First-principles data

Compound; System; Theory; Remark; Electric quadrupole coupling constant C_Q of the O-17 nucleus [MHz]; EFG tensor asymmetry
amorphous In-Ga mixed oxide with a molar In-to-Ga ratio of 3:1; "O atom (bonded to 4 In; 3.80 Å from the defect) at interstitial H (charge +1; as a hydroxyl; nearest metals In at 2.7 Å, In at 2.8 Å, In at 2.8 Å, In at 3.0 Å and In at 3.0 Å)"; r2SCAN meta-GGA; "such values missed their lab check; a learned potential made the glass; includes a lasting rearrangement of the glass"; -2.84; 0.66